Cu₂CdSnTe₄ (space group No. 121), under biaxial strain of -2.4% in the (110) plane; DFT (r2SCAN); energy relative to the unstrained structure: 10.10 meV atom⁻¹; average in-plane normal stress (+ tensile, − compressive): -2.195 GPa
Co₃Ni (space group No. 166), under biaxial strain of -1.5% in the (0001) plane; DFT (PBEsol); total magnetic moment per atom: 1.40 μB per atom
In₃GaAsSb₃ (space group No. 160), under biaxial strain of +0.8% in the (101̄0) plane; BEEF-vdW; calculated energy band gap: 0.00 eV
PbC₂O₄ (space group No. 15), under biaxial strain of +1.6% in the (010) plane; vdW-DF2 (remark: doubtful); effective mass of electrons: 3.25 mₑ